Calculated properties

A two-dimensional (2D) nanosheet of PtPdSe2S2 (uniaxial strain of +0.5% parallel to the shortest primitive vector) was studied in PBEsol+SOC (remark: doubtful), where its IP equals 5.69 eV.
Within DFT (PBEsol), B2 TiCu (starting prototype: CsCl) (remark: doubtful) is found to have an electronic density of states near the Fermi level (within about 0.2 eV) of 1.938 states/eV per atom.